Computed values

compound; space group; system; method; remark; result; experimental value
Ti₂Pt₃Zn(100) surface; C2/m, monoclinic; t_film = 4.1 Å; PBEsol+DMFT; -; "largest persistent d-electron local moment in the paramagnet 0.243 μB; largest instantaneous d-electron local moment 1.596 μB; effective mass enhancement 1.181"; -
Ir(0001) surface; P6₃/mmc, hexagonal; t_film = 6.6 Å; HSE06; doubtful: it includes the strain energy of another functional's geometry; surface formation energy 2.85 J m-2; -
Ta₃W₂C₅(010) surface; Immm, orthorhombic; t_film = 6.6 Å; PBEsol; -; calculated band gap E_g 0.00 eV; -
TmAu₂; I4/mmm, tetragonal; -; r2SCAN; -; "mean density of states in a window of roughly ±0.2 eV centred on E_F 1.895 states/eV per atom; mean Fermi speed 1.418 10⁵ m/s; spin polarization around the Fermi energy -81.36 %; largest atomic spin magnetic moment 1.523 μB"; -
Al₂SbBi(110) surface; I4̄2d, tetragonal; t_film = 13.3 Å; r2SCAN+rVV10; -; electron affinity (EA) 4.03 eV; -
AlS; Fm3̄m, cubic; -; vdW-DF-cx; -; compression modulus 72 GPa; -
ScZnSn; Pnma, orthorhombic; neutral zinc antisite on the tin site (Zn_Sn), 24-atom cell, chemical potentials of the pure elements; HSE06; doubtful: it includes the strain energy of another functional's geometry; E_form 0.15 eV; -
CaLa₂Si₂; P4/mbm, tetragonal; neutral interstitial boron (Bᵢ), 30-atom simulation cell; r2SCAN; -; mean density of states in a window of roughly ±0.4 eV centred on E_F 0.424 states/eV per atom; -
Be₂Zn₅S₄Se₃; R3m, rhombohedral; bismuth substitutional on selenium (Bi_Se) (site 1 of 3), on 1 of 9 sublattice sites; r2SCAN; -; "lattice parameter a 3.799 Å; lattice constant c 66.17 Å; average distance from the dopant site to its 4 nearest neighbors 2.543 Å; relative change in volume per atom 1.603 %"; -
ScS; P6₃/mmc, hexagonal; tungsten substitutional on scandium (W_Sc), on 1 of 18 sublattice sites; PBEsol; -; substitution energy E_sub 3.78 eV; -
Ta3WMn2; P4/mmm; -; HSE06; doubtful: it includes the strain energy of another functional's geometry; formation energy per atom 0.27 eV atom⁻¹; -
Sc5Pd2As; Fmmm; neutral Sc interstitial, 32-atom cell; rMS-RPBEl; -; mean density of states in a window of roughly ±0.4 eV centred on E_F 0.881 states/eV per atom; -
Fe3Al5; P4/mmm; neutral Fe vacancy (site 1 of 2), 32-atom cell; LDA; doubtful; "mean density of states in a window of roughly ±0.4 eV centred on E_F 0.846 states/eV per atom; net spin magnetization integrated over the cell 0.000 μB; largest atomic spin magnetic moment 0.000 μB"; -
IrNiSi(110) surface; F4̄3m, cubic; t_film = 3.8 Å; v2-sregTM; -; electron work function 5.22 eV; -
YCuSi; P6₃/mmc, hexagonal; neutral yttrium vacancy (V_Y), 24-atom simulation cell; PBEsol; -; mean density of states in a window of roughly ±0.4 eV centred on E_F 0.504 states/eV per atom; -
Pt₅S₃Se₅Te₂; P3m1, trigonal; -; r2SCAN+D3(BJ); -; mean density of states in a window of roughly ±0.4 eV centred on E_F 0.227 states/eV per atom; -
La4SiAs2Se; P2/m; P substituting for Si, 1 in 4; r2SCAN; -; substitution energy E_sub -2.46 eV; -
TiAu₂Al(110) surface; P4/mmm, tetragonal; t_film = 4.3 Å; MS0; -; net magnetization 0.34 μB per atom; -
Ga4NP2As; Pmm2; neutral Ga vacancy (next to 4 P), 32-atom cell, from the pure elements; r2SCAN+SOC; -; E_form 4.32 eV; -
MnNi5; Cmmm; (100) surface, 7.0 Å film; r2SCAN; -; net magnetization 1.29 μB per atom; -
rock-salt CaO; Fm-3m; As substituting for O, 1 in 16; LDA; -; "calculated widest DOS gap near the Fermi level E_F 2.159 eV; calculated E_LUMO − E_HOMO 0.000 eV"; undoped CaO (Fm-3m): band gap 7.0 eV
G-phase MnAl₁₂; -; tungsten substitutional on manganese (W_Mn), on 1 of 4 sublattice sites; rSCAN; -; mean density of states in a window of roughly ±0.4 eV centred on E_F 0.282 states/eV per atom; -
RuO₂; Pa3̄, cubic; bismuth substitutional on ruthenium (Bi_Ru), 25% Bi doping; vdW-DF3-opt1; -; mean density of states in a window of roughly ±0.4 eV centred on E_F 0.606 states/eV per atom; -
MgCd₂S₃; -; slab model of the (101̄0) surface, ~10 Å thick ({211} of the parent cubic lattice), outermost Cd replaced by Mn; r2SCAN; -; calculated band gap E_g 1.28 eV; -